Computed values

rutile titanium(IV) oxide, point defect Cu(Ti), charge -2, spin 1/2, about C2h symmetry, nucleus: O with 2 Ti at 1.85 to 1.94 Å and 1 Cu at 1.97 Å, 1.97 Å from the atom with the most spin, mean of 2 alike / r²SCAN on HSE06 geometries (remark: in a test radical the isotropic part was over 25% off the all-electron value) / isotropic ¹⁷O hyperfine coupling a -44.4 MHz / axial ¹⁷O hyperfine coupling b (A∥ = a + 2b) -14.4 MHz
a-SiO2 with CH3 bonded to surface Si at 4.1 groups/nm², O atom (in a molecule with no bond to the surface; bonded to H and S; donating an H bond to O) of intact adsorbed MeSO3H, θ = 0.69 nm⁻² / HSE06 ΔSCF on r²SCAN+rVV10 geometries (remark: its lab check passed, but had no case like this; one small patch, and a learned potential made the glass) / core-level O 1s binding energy (from the vacuum level of the adsorbate-free surface, calibrated to one measured line) 538.29 eV / core-level O 1s binding-energy shift (relative to the substrate's own line) 1.01 eV
W(110) bearing 0.9 terrace O per nm², etch step *W + *O → WO(g) (the W is an adatom, and takes O from the terrace), surface area of 1.13 nm² per cell / r²SCAN+rVV10 / Bader charge of the reacting O atom at the transition state -1.18 e
initially clean Al(111) after adsorption of 10.9 H atoms per nm², surface area of 0.83 nm² per cell / r²SCAN+rVV10 (remark: a rebuilt layer, which a real surface needn't reach; from a provisional projection) / mean H-Al ICOHP (added H bonded to 2 Al) -2.92 eV / mean H-Al bond order ICOBI (added H bonded to 2 Al) 0.38
Si3N4 (trisilicon tetranitride), nitrogen recoil atom, single run in a 182-atom β-Si3N4 supercell at 0 K, 27.1 eV primary knock-on atom not on a threefold axis, with 3 Si nearest neighbours, launched along [-0.28 -0.4 0.68 1], 27° from head-on with one of them, on a line missing the N atom 2.8 Å ahead by 0.5 Å / RPBE on r²SCAN geometries (remark: not checked against measurements) / energy stored in the relaxed damage 9.45 eV
amorphous form of InGaZnO4, O atom (bonded to 1 In, 1 Ga and 1 Zn; to 1 In, 1 Ga and 2 Zn without the defect; 3.54 Å from the defect) at interstitial H (charge -1; as a hydroxyl; nearest metals Ga at 2.3 Å, Ga at 2.4 Å, Ga at 2.7 Å, Zn at 2.7 Å and Zn at 2.7 Å) / r²SCAN (remark: not checked against measurements; a learned potential made the glass; the structure isn't a minimum in HSE06; it may ionize in a larger cell; metals trap two of the electrons, and in HSE06 such forms are almost never as stable as charge +1; includes a lasting rearrangement of the glass; without the cell's charged background, about 0.2 eV higher per unit of positive charge; with the core hole its sign may differ) / initial-state O 1s binding-energy shift (relative to its element's mean in the defect-free film) -0.09 eV / initial-state O 1s binding-energy shift (relative to the same atom without the defect) -0.32 eV
aqueous cleavage of the Si-O bond of Si(OH)3-OB(OH)3⁻ (a cluster model of borosilicate glass) by water (helped by H3PO4), explicit solvation by 3 further H2O, 1 mol dm⁻³ etchant, by an associative mechanism / LC-ωPBE-D3(BJ)/SMD//B3LYP-D4 (remark: this method missed its lab check) / Gibbs energy of the reactant complex relative to the separated reactants (25 °C) -17.8 kJ/mol / Gibbs energy of the first transition state relative to the separated reactants (Si-O forms and H transfer, 25 °C) 45.5 kJ/mol / Gibbs energy of the first intermediate relative to the separated reactants (adduct, 25 °C) 44.0 kJ/mol / Gibbs energy of the second transition state relative to the separated reactants (2 H transfers, 25 °C) 54.3 kJ/mol / Gibbs energy of the second intermediate relative to the separated reactants (adduct, 25 °C) 38.3 kJ/mol / Gibbs energy of the third transition state relative to the separated reactants (Si-O breaks, 25 °C) 42.3 kJ/mol
BH/Mo(321) / r²SCAN+rVV10//rev-vdW-DF2 (remark: the same calculation in rev-vdW-DF2 missed its lab check) / formation energy (against BH3(g) and H2(g)) -2.23 eV
reaction of the silicon oxynitride model cluster Si(NH2)2(OH)-OSiH3 with HF and H3O⁺ in water to break the Si–O bond, 3 extra explicit H2O, [preassociated etchant] = 1 M, associative alternative to the lowest-energy path found / ωB97M-V/SMD//B3LYP-D4 (remark: this method missed its lab check; rough, as a constrained structure stands in for a saddle) / Gibbs energy barrier at 25 °C (largest rise from the reactants or any minimum reached first) 39.1 kJ/mol
diamond cubic elemental silicon, point defect K(i), using elemental reference phases for the atomic chemical potentials / rev-vdW-DF2 with HSE06 band edges (remark: a lower state may be missing; not checked against measurements) / formation energy with Fermi level in mid gap 4.03 eV / most stable charge with Fermi level in mid gap 1 e
diamond-cubic Ge in Fd-3m, vacancy of Ge next to interstitial F, net spin 2 μB at charge -1 and 1 μB at charge -2 / HSE06 (remark: the spin is unsure; such energies were too low in their lab check) / vertical emission energy if radiative (electron capture at charge -1) 0.10 eV / vertical photoionization energy (hole release from charge -1) 0.69 eV
gaseous InMeF, name: fluoro(methyl)indium / ωB97M-V//ωB97X-D3(BJ) / change in the cation's energy on relaxing from the neutral's geometry -1.08 eV / change in the anion's energy on relaxing from the neutral's geometry -0.29 eV